Calculated properties

Crystal; System; Theory; Remark; Result
O vacancy with one H inside, in amorphous InWO (cation ratio In:W = 14:1); averaged over sites; hybrid DFT (HSE06); "a learned potential made the glass; not checked against measurements; only 6 of 12 sites gave a value"; reaction energy per H of filling the vacancy from H2 gas (negative if favourable) (charge +2 when empty and +1 when filled, Fermi level at the conduction band minimum) 0.33 eV
one H substituting for O in amorphous In-Sn-Zn oxide (In:Sn:Zn = 4:1:1); averaged over sites; HISS; "a learned potential made the glass; not checked against measurements"; "reaction energy per H of filling the vacancy from H2 gas (negative if favourable) (charge 0 when empty and +1 when filled, Fermi level at the conduction band minimum) -0.45 eV; reaction energy per H of filling the vacancy from H2 gas (negative if favourable) (charge +2 when empty and +1 when filled, Fermi level at the conduction band minimum) -0.31 eV"